DFT results

We ran r2SCAN+rVV10 on a t-ZrO₂ (001) slab in vacuum (P42/nmc, 5 cation layers) (pristine surface, indexed using lattice parameters 3.6, 3.6 and 5.2 Å) (remark: not checked against measurements; rough) and found that its singlet-to-triplet excitation energy is 4.7 eV.
We ran PBEsol on HSE06 geometries on Ti on Si's site next to a vacancy of N in beta-Si3N4 in P63/m (charge -3, spin 1, on the N site with 3 Si at a mean 1.74 Å, about Cs symmetry, nucleus: Si with 4 N at 1.67 to 1.77 Å, 2.95 Å from the atom with the most spin, mean of 2 alike) (remark: the ground state is unsure) and found that its ∫(ρ↑ − ρ↓) dV over the atom's Voronoi cell is 0.029 electrons.